Computed values

- a free-standing (111) film of 2 cation layers cut from polar orthorhombic (Pca21) ZrO2, polar axis c, with 4 × (O replaced by 2 F) on each face per 46 Å² cell, faces named by its polarization as cut: r²SCAN+rVV10 (remark: not checked against measurements; the film left that phase as it relaxed, and what it became depends on the search; the phase may yet survive in DFT) mean bond length of O bound to 4 cations (at the polarization's negative face) 2.20 Å, mean Bader charge of O bound to 4 cations (at the polarization's negative face) -1.34 e